Relaxed structures from a DFT study of interstitial H near the interface of Al2SiO5 on GaN(0001)

They can include metastable forms and reference structures, such as a clean host or a free molecule. Learned potentials proposed many of the starting structures, and made any amorphous part.

A periodic cell (Al30Ga75H5N75O76Si15, charge +1), relaxed in HSE06:
276
Lattice="11.4785 0 0 -0.4415 11.47 0 0.5053 -0.5656 23.5528" pbc="T T T"
N 3.581 0.916 0.028
N 0.982 10.124 0.043
N 0.465 1.653 0.067
N 2.689 3.952 0.085
N 8.066 5.536 0.076
N 10.269 7.83 0.059
N 7.225 8.592 0.057
N 9.37 10.858 0.086
Ga 8.447 0.695 0.529
Ga 5.378 1.487 0.487
Ga 3.625 7.522 0.539
Ga 7.561 3.728 0.57
Ga 4.506 4.5 0.565
Ga 1.404 5.284 0.618
Ga 9.864 5.993 0.611
Ga 6.685 6.81 0.629
Ga 5.835 9.818 0.571
Ga 2.804 10.548 0.596
Ga 2.241 2.184 0.693
Ga 10.694 2.992 0.673
Ga 0.57 8.319 0.652
Ga 8.929 9.066 0.728
Ga -0.342 11.368 0.723
N 8.459 0.677 2.497
N 5.389 1.442 2.47
N 7.587 3.734 2.526
N 4.504 4.489 2.539
N 3.605 7.554 2.53
N 5.835 9.875 2.531
N 2.284 2.186 2.615
N 10.684 2.973 2.607
N 1.415 5.289 2.571
N 9.816 6.031 2.567
N 6.713 6.803 2.583
N 0.55 8.326 2.585
N 8.937 9.092 2.642
N 2.746 10.613 2.555
N -0.356 11.373 2.638
Ga 6.7 0.181 3.174
Ga 3.636 0.92 3.194
Ga 8.901 2.461 3.181
Ga 5.821 3.222 3.164
Ga 2.742 3.994 3.186
Ga 11.134 4.764 3.218
Ga 8.037 5.522 3.185
Ga 4.935 6.28 3.166
Ga 1.872 7.056 3.228
Ga 10.265 7.809 3.231
Ga 7.145 8.587 3.205
Ga 4.067 9.333 3.176
Ga 0.993 10.108 3.236
Ga 9.342 10.888 3.233
Ga 0.523 1.692 3.256
N 6.707 0.183 5.133
N 8.913 2.463 5.136
N 5.822 3.23 5.122
N 2.733 3.99 5.147
N 8.038 5.526 5.141
N 4.935 6.29 5.126
N 4.06 9.351 5.139
N 3.621 0.931 5.153
N 0.528 1.694 5.2
N 11.133 4.76 5.162
N 1.858 7.063 5.174
N 10.258 7.829 5.177
N 7.145 8.595 5.157
N 0.977 10.121 5.184
N 9.354 10.891 5.176
Ga 11.563 -0.09 5.83
Ga 8.469 0.69 5.793
Ga 5.38 1.456 5.776
Ga 2.301 2.211 5.804
Ga 10.677 2.978 5.785
Ga 7.586 3.739 5.762
Ga 4.499 4.511 5.764
Ga 1.423 5.273 5.788
Ga 9.807 6.039 5.776
Ga 6.696 6.801 5.76
Ga 3.633 7.569 5.789
Ga 0.545 8.342 5.823
Ga 8.913 9.098 5.792
Ga 5.816 9.867 5.786
Ga 2.744 10.619 5.814
N 8.479 0.695 7.746
N 5.368 1.468 7.725
N 10.683 2.983 7.739
N 7.587 3.741 7.718
N 4.491 4.518 7.719
N 1.423 5.282 7.737
N 9.819 6.047 7.721
N 6.692 6.805 7.711
N 3.634 7.572 7.738
N 8.917 9.101 7.747
N 5.809 9.876 7.742
N 11.553 -0.089 7.799
N 2.29 2.211 7.777
N 0.554 8.365 7.779
N 2.733 10.622 7.783
Ga 6.698 0.202 8.341
Ga 11.14 4.768 8.347
Ga 8.037 5.543 8.298
Ga 3.626 0.931 8.398
Ga 0.509 1.704 8.387
Ga 8.92 2.483 8.365
Ga 5.809 3.254 8.352
Ga 2.74 4.013 8.377
Ga 4.934 6.289 8.388
Ga 1.878 7.066 8.377
Ga 10.26 7.834 8.36
Ga 7.139 8.587 8.35
Ga 4.054 9.336 8.424
Ga 9.332 10.875 8.415
Ga 0.977 10.144 8.466
N 8.059 5.563 10.227
N 6.687 0.237 10.273
N 8.933 2.508 10.332
N 5.801 3.274 10.304
N 2.727 4.017 10.349
N 11.154 4.768 10.304
N 1.885 7.067 10.311
N 10.292 7.83 10.304
N 7.126 8.581 10.289
N 3.619 0.933 10.37
N 0.487 1.704 10.368
N 4.931 6.27 10.351
N 4.05 9.317 10.386
N 9.286 10.876 10.402
N 0.962 10.186 10.494
Ga 7.582 3.813 10.839
Ga 9.816 6.055 10.837
Ga 8.416 0.735 10.94
Ga 5.38 1.481 10.929
Ga 2.276 2.222 10.867
Ga 1.423 5.315 10.938
Ga 6.707 6.794 10.882
Ga 0.572 8.332 10.937
Ga 5.83 9.891 10.89
Ga 11.461 -0.055 11.029
Ga 10.683 3.024 10.963
Ga 4.486 4.519 11.021
Ga 8.887 9.032 10.995
Ga 3.629 7.532 11.095
Ga 2.8 10.616 11.11
H 8.98 8.707 12.491
O 6.015 10.306 12.613
O 2.217 2.123 12.747
O 7.544 3.869 12.691
O 9.785 5.692 12.687
O 6.866 6.466 12.677
O 0.98 8.196 12.748
O 8.302 1.127 12.825
O 5.419 1.831 12.802
O 1.186 5.473 12.842
O 11.029 0.412 12.919
O 11.098 3.178 12.894
O 4.152 4.184 12.896
O 3.571 7.1 12.878
O 3.299 10.603 12.889
Al 7.067 2.312 13.395
Al 0.614 1.792 13.466
Al 11.139 4.866 13.461
Al 8.189 5.461 13.492
Al 3.847 2.275 13.604
Al 2.152 6.681 13.762
Al 9.437 0.233 13.855
O 8.14 10.155 14.041
Si 6.444 10.097 14.107
Si 0.56 8.831 14.172
Al 6.373 7.081 14.285
Si 4.29 4.802 14.416
O 10.5 8.911 14.44
O 1.336 10.217 14.433
Si 2.842 10.87 14.39
O 8.144 7.081 14.632
O 3.319 0.983 14.703
O 5.969 8.678 14.678
O 5.572 5.632 14.815
O 8.75 4.513 14.87
Al 8.852 8.676 14.859
O 7.114 2.425 15.067
O 4.119 3.292 15.118
O 2.962 5.536 15.075
O 1.16 7.552 15.066
O 6.483 -0.247 15.156
O 0.577 1.59 15.183
O 11.201 5.27 15.238
H 10.688 1.296 15.352
O 9.72 0.95 15.498
O 3.563 10.348 15.823
Si 9.776 4.795 16.002
Al 0.124 6.765 16.421
O 8.705 9.381 16.401
Si 6.637 2.443 16.549
Al 1.146 0.855 16.622
Al 5.638 -0.347 16.653
Al 3.637 2.415 16.715
O 5.274 1.53 16.791
O 10.148 3.393 16.802
O 1.791 3.473 16.843
Al 2.808 5.054 16.923
O 9.722 6.13 16.948
O 0.818 10.604 16.881
Al 9.455 1.532 17.227
O 6.58 3.88 17.218
O 2.732 1.004 17.35
O 1.477 6.159 17.405
O 11.199 8.169 17.371
Al 2.693 10.642 17.397
O 7.682 1.548 17.49
Al 0.282 3.273 17.655
O 3.985 3.884 17.744
O 3.9 6.599 17.678
O 6.731 6.764 17.748
Si 8.182 9.737 17.83
O 6.568 10.143 17.773
O 11.356 1.417 17.866
Si 0.428 9.434 17.958
Al 8.451 6.72 18.233
O 2.054 9.051 18.182
O 4.248 10.807 18.203
O 9.374 -0.218 18.266
Al 2.424 7.309 18.45
Si 5.33 6.885 18.514
Al 5.541 4.072 18.596
O 8.487 8.447 18.765
O 9.209 2.496 19.132
O 11.351 4.098 19.111
O 8.855 5.26 19.23
O 4.972 8.294 19.242
Al 5.458 10.037 19.212
O 11.26 10.208 19.181
Al 10.779 0.163 19.267
Al 7.544 1.718 19.38
O 5.369 5.576 19.543
O 6.21 2.815 19.635
Si 9.786 4.022 19.571
O 7.088 0.093 20.008
O 2.051 6.943 20.049
O 10.684 0.906 20.915
O 5.345 9.999 21.068
O 10.124 3.704 21.192
O 1.723 -0.398 21.303
O 7.759 2.064 21.263
O 1.431 2.552 21.304
O 2.307 4.72 21.313
O 9.366 7.293 21.296
O 8.028 9.824 21.34
O 4.627 2.675 21.402
O 6.336 7.494 21.352
O 2.913 9.023 21.37
Si 6.267 2.963 21.489
O 6.716 4.503 21.49
Al 5.659 5.872 21.511
O 0.231 5.989 21.454
Si 2.417 6.347 21.494
O 4.044 6.671 21.497
O 0.223 8.619 21.453
Si 6.747 10.767 21.485
Al 0.455 4.211 21.563
Al 4.595 8.428 21.553
Al 9.474 2.096 21.655
Al 7.913 8.117 21.72
Al 0.848 0.982 21.77
Al 3.054 3.21 21.792
Si 1.504 9.568 21.823
Si 10.852 7.291 21.854
H 4.03 0.347 22.562
H 8.512 4.98 22.61
H 9.874 10.216 22.622
N 7.175 -0.352 23.247
N 6.33 2.675 23.385
N 2.3 6.512 23.36
N 9.462 1.91 23.495
N 11.672 4.149 23.501
N 5.464 5.705 23.527
N 4.617 8.73 23.503

A periodic cell (Al30Ga75H5N75O76Si15, net moment 1 μB), relaxed in HSE06:
276
Lattice="11.4785 0 0 -0.4415 11.47 0 0.5053 -0.5656 23.5528" pbc="T T T"
N 3.582 0.927 0.036
N 0.99 10.138 0.05
N 0.464 1.665 0.069
N 2.691 3.966 0.097
N 8.07 5.553 0.082
N 10.278 7.847 0.073
N 7.231 8.603 0.051
N 9.375 10.872 0.081
Ga 8.454 0.727 0.495
Ga 5.38 1.496 0.496
Ga 7.568 3.733 0.547
Ga 3.631 7.536 0.538
Ga 10.681 3.004 0.649
Ga 4.504 4.517 0.584
Ga 1.415 5.3 0.635
Ga 9.868 6.008 0.619
Ga 6.688 6.824 0.628
Ga 5.843 9.833 0.564
Ga 2.813 10.558 0.596
Ga 2.239 2.195 0.696
Ga 0.582 8.333 0.662
Ga 8.93 9.083 0.726
Ga -0.338 11.381 0.722
N 8.467 0.691 2.478
N 5.394 1.447 2.478
N 7.595 3.742 2.515
N 3.613 7.564 2.535
N 5.844 9.883 2.528
N 2.289 2.194 2.618
N 10.686 2.982 2.594
N 4.508 4.5 2.554
N 1.424 5.298 2.585
N 9.822 6.041 2.574
N 6.719 6.811 2.584
N 0.559 8.335 2.593
N 8.943 9.102 2.64
N 2.755 10.62 2.557
N -0.349 11.38 2.637
Ga 6.712 0.189 3.167
Ga 3.643 0.927 3.196
Ga 0.525 1.703 3.249
Ga 8.906 2.47 3.173
Ga 5.831 3.23 3.161
Ga 2.748 4 3.194
Ga 11.14 4.769 3.214
Ga 8.041 5.527 3.181
Ga 4.942 6.29 3.171
Ga 1.882 7.065 3.233
Ga 10.27 7.819 3.232
Ga 7.152 8.595 3.204
Ga 4.077 9.342 3.176
Ga 1.001 10.118 3.236
Ga 9.346 10.9 3.224
N 6.718 0.186 5.128
N 8.922 2.467 5.129
N 5.832 3.233 5.12
N 8.045 5.527 5.139
N 4.945 6.294 5.13
N 4.071 9.354 5.14
N 3.631 0.934 5.153
N 0.536 1.699 5.194
N 2.743 3.993 5.152
N 11.142 4.763 5.159
N 1.868 7.067 5.178
N 10.266 7.833 5.177
N 7.154 8.597 5.156
N 0.987 10.125 5.182
N 9.362 10.894 5.168
Ga 11.572 -0.087 5.824
Ga 8.48 0.693 5.79
Ga 5.391 1.459 5.774
Ga 2.311 2.213 5.804
Ga 10.685 2.981 5.783
Ga 7.596 3.74 5.762
Ga 4.51 4.513 5.767
Ga 1.432 5.275 5.789
Ga 9.815 6.041 5.772
Ga 6.706 6.803 5.764
Ga 3.643 7.572 5.792
Ga 0.554 8.346 5.823
Ga 8.922 9.103 5.791
Ga 5.828 9.87 5.784
Ga 2.755 10.622 5.815
N 8.494 0.692 7.739
N 5.382 1.467 7.722
N 10.695 2.982 7.733
N 7.599 3.737 7.716
N 4.503 4.515 7.721
N 1.436 5.28 7.736
N 9.828 6.044 7.713
N 6.703 6.801 7.715
N 3.644 7.569 7.737
N 8.928 9.098 7.744
N 5.824 9.874 7.738
N 11.565 -0.092 7.787
N 2.306 2.209 7.773
N 0.565 8.363 7.775
N 2.746 10.62 7.779
Ga 6.714 0.2 8.34
Ga 11.151 4.768 8.344
Ga 8.049 5.537 8.302
Ga 3.64 0.927 8.402
Ga 0.524 1.7 8.38
Ga 8.934 2.478 8.367
Ga 5.822 3.252 8.358
Ga 2.752 4.009 8.383
Ga 4.942 6.285 8.393
Ga 1.888 7.064 8.381
Ga 10.272 7.829 8.357
Ga 7.152 8.585 8.355
Ga 4.068 9.333 8.421
Ga 9.347 10.873 8.415
Ga 0.988 10.143 8.464
N 8.072 5.549 10.229
N 6.708 0.231 10.263
N 0.507 1.696 10.342
N 8.951 2.495 10.329
N 5.816 3.271 10.306
N 11.168 4.768 10.292
N 1.895 7.064 10.313
N 10.305 7.816 10.295
N 7.14 8.572 10.294
N 3.64 0.922 10.37
N 2.739 4.01 10.353
N 4.936 6.263 10.352
N 4.067 9.306 10.374
N 9.308 10.864 10.392
N 0.975 10.178 10.478
Ga 9.828 6.043 10.844
Ga 5.403 1.472 10.932
Ga 2.288 2.209 10.878
Ga 10.709 3.016 10.947
Ga 7.6 3.796 10.852
Ga 1.433 5.31 10.944
Ga 6.717 6.781 10.88
Ga 0.58 8.33 10.937
Ga 5.842 9.888 10.891
Ga 11.482 -0.055 11.036
Ga 8.438 0.718 10.951
Ga 4.498 4.511 11.035
Ga 8.908 9.025 10.991
Ga 3.636 7.529 11.102
Ga 2.811 10.601 11.104
H 9.025 8.674 12.478
O 5.992 10.332 12.607
O 2.242 2.083 12.739
O 7.581 3.828 12.702
O 9.789 5.664 12.691
O 6.841 6.405 12.666
O 0.956 8.205 12.748
O 8.319 1.066 12.82
O 5.453 1.829 12.794
O 11.171 3.194 12.826
O 1.191 5.486 12.844
O 11.075 0.396 12.89
O 4.155 4.17 12.907
O 3.565 7.094 12.882
O 3.284 10.483 12.877
Al 7.109 2.264 13.412
Al 0.616 1.789 13.5
Al 11.156 4.853 13.466
Al 8.189 5.441 13.499
Al 3.865 2.246 13.597
Al 2.159 6.671 13.784
Al 9.5 0.205 13.889
O 8.136 10.103 14.001
Si 6.452 10.079 14.089
Si 0.549 8.828 14.18
Al 6.357 7.052 14.267
H 9.71 2.4 14.4
Si 4.278 4.773 14.436
O 1.335 10.208 14.449
Si 2.863 10.816 14.377
O 10.493 8.896 14.472
O 8.13 7.06 14.59
O 5.944 8.652 14.621
O 3.451 0.914 14.658
O 5.556 5.613 14.827
Al 8.834 8.652 14.842
O 8.694 4.528 14.914
O 7.126 2.382 15.088
O 4.098 3.261 15.125
O 2.95 5.516 15.089
O 1.149 7.541 15.068
O 6.478 -0.289 15.16
O 0.764 1.712 15.175
O 11.174 5.252 15.242
O 9.731 0.633 15.525
O 3.553 10.292 15.831
Si 9.754 4.767 16.025
Al 0.096 6.759 16.428
O 8.612 9.226 16.421
Al 5.611 -0.378 16.642
Al 1.066 0.832 16.566
Si 6.679 2.429 16.581
Al 3.639 2.393 16.725
O 5.312 1.513 16.832
O 10.099 3.378 16.841
O 1.756 3.514 16.944
O 0.777 10.589 16.883
Al 9.485 1.307 17.046
Al 2.771 5.036 16.953
O 9.711 6.12 16.96
O 6.592 3.876 17.229
O 2.691 0.988 17.295
O 1.465 6.185 17.406
O 11.171 8.161 17.39
Al 2.658 10.644 17.381
O 7.776 1.603 17.542
Al 11.7 3.245 17.677
O 3.994 3.874 17.738
O 3.892 6.602 17.693
O 6.712 6.767 17.753
Si 8.146 9.689 17.837
O 6.539 10.129 17.773
O 11.299 1.387 17.876
Si 0.406 9.427 17.968
Al 8.436 6.727 18.229
O 2.035 9.054 18.183
O 4.215 10.799 18.203
O 9.37 -0.293 18.251
Al 2.415 7.32 18.444
Si 5.317 6.887 18.528
Al 5.542 4.072 18.596
O 8.45 8.434 18.822
O 11.317 4.093 19.141
Al 5.436 10.05 19.213
O 11.259 10.196 19.206
Al 10.761 0.144 19.261
O 8.839 5.303 19.268
O 4.964 8.296 19.271
Al 7.532 1.731 19.404
O 9.164 2.537 19.457
O 6.188 2.815 19.648
O 5.363 5.574 19.553
Si 9.771 4.082 19.652
O 7.09 0.083 19.983
O 2.066 6.956 20.047
O 10.688 0.9 20.906
O 5.344 10.013 21.074
O 1.739 -0.374 21.316
O 7.663 1.99 21.347
O 1.417 2.569 21.325
O 10.136 3.813 21.282
O 2.318 4.727 21.322
O 9.388 7.299 21.315
O 8.027 9.839 21.35
O 4.605 2.624 21.425
O 6.344 7.489 21.355
O 2.918 9.036 21.375
Al 9.437 2.146 21.532
Si 6.235 2.94 21.518
O 6.686 4.482 21.507
Al 5.654 5.872 21.514
O 0.296 6.033 21.486
Si 2.402 6.358 21.499
O 4.039 6.678 21.511
Al 4.599 8.432 21.539
O 0.227 8.649 21.467
Si 6.747 10.789 21.48
Al 0.464 4.234 21.594
Al 7.922 8.126 21.706
Al 0.831 0.993 21.767
Al 3.046 3.21 21.806
Si 1.514 9.591 21.829
Si 10.872 7.317 21.872
H 4.034 0.364 22.571
H 8.535 5.002 22.616
H 9.886 10.226 22.618
N 7.172 -0.344 23.251
N 9.464 1.934 23.429
N 6.311 2.692 23.422
N 2.309 6.525 23.377
N 11.686 4.173 23.526
N 5.467 5.717 23.537
N 4.624 8.741 23.501

A periodic cell (Al30Ga75H5N75O76Si15, charge -1), relaxed in HSE06:
276
Lattice="11.4785 0 0 -0.4415 11.47 0 0.5053 -0.5656 23.5528" pbc="T T T"
N 3.558 0.899 0.019
N 0.454 1.659 0.044
N 2.684 3.947 0.043
N 7.202 8.591 0.031
N 0.956 10.126 0.046
N 9.342 10.869 0.049
N 8.043 5.543 0.075
N 10.259 7.847 0.056
Ga 8.417 0.728 0.445
Ga 5.353 1.482 0.487
Ga 7.539 3.717 0.522
Ga 4.502 4.478 0.532
Ga 3.612 7.475 0.546
Ga 10.663 3.003 0.609
Ga 1.398 5.279 0.584
Ga 9.851 5.992 0.583
Ga 6.666 6.809 0.605
Ga 0.569 8.309 0.646
Ga 5.817 9.81 0.565
Ga 2.785 10.53 0.594
Ga 2.226 2.185 0.663
Ga 8.901 9.075 0.701
Ga -0.37 11.379 0.699
N 8.447 0.673 2.444
N 5.376 1.427 2.467
N 7.575 3.721 2.496
N 4.499 4.473 2.519
N 1.413 5.273 2.548
N 9.81 6.021 2.544
N 3.602 7.527 2.532
N 5.827 9.857 2.525
N 2.281 2.176 2.59
N 10.673 2.966 2.561
N 6.702 6.79 2.565
N 0.549 8.31 2.576
N 8.926 9.084 2.618
N 2.741 10.595 2.55
N -0.366 11.363 2.616
Ga 6.698 0.167 3.148
Ga 8.893 2.449 3.141
Ga 5.815 3.208 3.148
Ga 3.628 0.906 3.182
Ga 0.514 1.689 3.218
Ga 2.741 3.981 3.168
Ga 11.13 4.75 3.186
Ga 8.029 5.505 3.156
Ga 4.934 6.256 3.162
Ga 1.868 7.034 3.221
Ga 10.256 7.797 3.206
Ga 7.138 8.57 3.191
Ga 4.063 9.31 3.168
Ga 0.984 10.094 3.217
Ga 9.326 10.884 3.198
N 6.709 0.155 5.111
N 3.627 0.907 5.14
N 8.915 2.44 5.102
N 5.822 3.207 5.11
N 2.743 3.972 5.129
N 11.138 4.74 5.133
N 8.039 5.502 5.116
N 4.941 6.264 5.121
N 10.26 7.805 5.15
N 7.148 8.567 5.139
N 4.066 9.32 5.131
N 9.353 10.871 5.144
N 0.535 1.679 5.162
N 1.864 7.039 5.167
N 0.983 10.094 5.161
Ga 7.59 3.714 5.743
Ga 11.57 -0.11 5.789
Ga 8.468 0.667 5.77
Ga 5.39 1.428 5.766
Ga 2.31 2.193 5.783
Ga 10.68 2.957 5.755
Ga 4.505 4.49 5.77
Ga 1.427 5.247 5.777
Ga 9.808 6.014 5.755
Ga 6.702 6.775 5.758
Ga 3.64 7.539 5.797
Ga 0.544 8.315 5.81
Ga 8.917 9.074 5.768
Ga 5.824 9.838 5.779
Ga 2.753 10.591 5.8
N 11.58 -0.118 7.742
N 8.48 0.658 7.718
N 5.392 1.428 7.717
N 2.318 2.19 7.747
N 10.698 2.952 7.702
N 7.597 3.704 7.694
N 4.509 4.496 7.727
N 1.438 5.249 7.722
N 9.823 6.011 7.694
N 6.706 6.771 7.704
N 3.65 7.533 7.746
N 8.931 9.066 7.711
N 5.829 9.83 7.731
N 0.557 8.328 7.761
N 2.759 10.584 7.76
Ga 0.537 1.672 8.345
Ga 8.938 2.444 8.333
Ga 5.822 3.219 8.348
Ga 11.15 4.74 8.332
Ga 8.044 5.505 8.3
Ga 6.709 0.144 8.354
Ga 3.641 0.898 8.379
Ga 2.756 3.989 8.389
Ga 4.964 6.265 8.432
Ga 1.884 7.033 8.381
Ga 10.258 7.795 8.355
Ga 7.167 8.546 8.364
Ga 4.079 9.299 8.434
Ga 0.999 10.111 8.435
Ga 9.36 10.843 8.362
N 8.063 5.488 10.215
N 6.701 0.152 10.3
N 3.649 0.896 10.337
N 0.539 1.664 10.294
N 8.963 2.447 10.293
N 5.816 3.229 10.299
N 11.171 4.733 10.271
N 1.88 7.037 10.307
N 10.273 7.775 10.292
N 7.183 8.534 10.286
N 9.343 10.851 10.306
N 2.754 3.995 10.362
N 4.976 6.255 10.403
N 4.086 9.271 10.389
N 1.005 10.146 10.432
Ga 7.609 3.732 10.81
Ga 9.811 5.993 10.848
Ga 8.464 0.662 10.878
Ga 5.403 1.43 10.914
Ga 2.307 2.184 10.865
Ga 10.732 2.968 10.91
Ga 0.551 8.309 10.913
Ga 11.513 -0.094 10.974
Ga 1.425 5.287 10.965
Ga 6.77 6.772 11.003
Ga 8.925 9.032 11.007
Ga 5.87 9.801 10.966
Ga 4.516 4.501 11.05
Ga 3.622 7.497 11.121
Ga 2.833 10.58 11.091
H 9.164 9.056 12.52
O 8.326 0.905 12.749
O 2.305 2.032 12.725
O 7.597 3.662 12.69
O 9.743 5.513 12.662
O 7.148 6.515 12.736
O 0.723 8.269 12.716
O 6.223 9.847 12.705
O 11.142 0.307 12.817
O 5.48 1.762 12.784
O 11.208 3.076 12.759
O 1.151 5.42 12.845
O 3.438 10.609 12.839
O 4.257 4.197 12.94
O 3.418 7.099 12.874
Al 7.141 2.083 13.396
Al 8.095 5.244 13.358
Al 0.65 1.71 13.476
Al 11.107 4.719 13.468
Al 3.914 2.268 13.583
Al 9.554 0.08 13.77
Al 2.132 6.55 13.854
Si 0.592 8.897 14.176
Si 6.578 9.743 14.241
O 8.246 10.048 14.331
O 1.452 10.251 14.346
Si 2.969 10.854 14.352
H 9.727 3.888 14.502
Si 4.401 4.805 14.49
O 3.579 0.951 14.713
O 10.602 9.136 14.686
O 6.209 8.357 14.931
O 5.645 5.626 14.959
O 1.209 7.603 15.038
O 9.829 1.018 15.141
O 0.911 1.769 15.135
O 7.298 2.4 15.055
O 4.236 3.247 15.107
O 2.986 5.444 15.107
O 8.242 5.442 15.129
O 11.189 5.456 15.109
O 5.999 10.979 15.103
Al 6.846 6.856 15.574
Al 9.163 9.17 15.614
Si 9.706 4.886 15.739
O 3.565 10.271 15.814
O 8.374 7.748 16.188
Al 11.546 6.799 16.387
Si 6.811 2.366 16.549
Al 1.145 1.06 16.63
Al 9.592 1.721 16.627
Al 3.881 2.271 16.614
Al 5.213 10.973 16.634
O 9.997 3.503 16.726
O 5.484 1.401 16.79
O 0.789 10.755 16.837
O 9.121 10.322 16.924
O 1.568 3.602 17.031
Al 2.713 4.986 16.973
O 9.954 6.002 16.992
O 6.609 3.801 17.179
O 2.787 1.059 17.306
O 11.08 8.292 17.263
Al 2.631 10.67 17.327
O 7.982 1.588 17.432
O 1.432 6.237 17.357
O 6.575 6.702 17.449
Al 11.517 3.467 17.727
O 4.001 3.771 17.674
O 3.816 6.539 17.679
O 11.166 1.513 17.789
O 6.55 10.225 17.825
Al 8.543 6.936 17.887
Si 0.308 9.572 17.868
O 1.92 9.104 18.132
Si 8.167 10.018 18.175
O 4.173 10.733 18.164
Si 5.268 6.828 18.425
Al 2.352 7.363 18.382
Al 5.569 3.964 18.559
O 8.376 8.526 18.773
O 8.995 -0.064 19.09
O 5.018 8.253 19.136
O 11.136 10.371 19.084
O 11.206 4.226 19.246
O 8.745 5.491 19.166
Al 5.353 10.035 19.241
Al 10.677 0.354 19.259
Al 7.684 1.509 19.357
O 5.434 5.529 19.446
O 9.107 2.689 19.504
O 6.298 2.701 19.574
Si 9.61 4.266 19.683
O 2.05 6.968 19.985
O 6.713 0.085 20.052
O 10.74 1.052 20.916
O 5.233 9.887 21.114
O 1.766 -0.383 21.303
O 7.686 1.863 21.33
O 1.433 2.577 21.272
O 4.609 2.711 21.309
O 10.017 3.97 21.322
O 2.265 4.741 21.268
O 9.36 7.324 21.31
O 7.885 9.83 21.317
Si 6.27 2.874 21.387
O 6.723 4.425 21.434
Si 2.357 6.373 21.447
O 4.022 6.6 21.448
O 6.303 7.437 21.352
O 0.156 8.706 21.439
O 2.853 8.905 21.425
Al 9.427 2.236 21.496
Al 0.413 4.267 21.489
Al 5.658 5.804 21.455
O 0.314 6.096 21.473
Si 6.594 10.76 21.491
Al 4.559 8.337 21.619
Al 0.863 1.008 21.741
Al 3.04 3.24 21.741
Al 7.867 8.116 21.673
Si 1.482 9.578 21.829
Si 10.843 7.35 21.856
H 4.01 0.325 22.554
H 8.519 4.981 22.609
H 9.87 10.218 22.586
N 7.108 -0.38 23.261
N 9.443 1.943 23.407
N 6.298 2.652 23.365
N 2.3 6.51 23.355
N 11.669 4.168 23.466
N 5.457 5.679 23.496
N 4.591 8.688 23.536
